Calculated properties

compound & symmetry & theory & formation energy [eV/atom] \\
\hline
Be2ZnTe3 & Cc & r²SCAN+rVV10 & -0.48 \\
AlBaBO4 & P21/c & r2SCAN & -3.04 \\
Co3Sc2Si & P63/mmc & r2SCAN & -0.52 \\
Sr3LaC2N4F5 & Cm & r2SCAN & -2.59 \\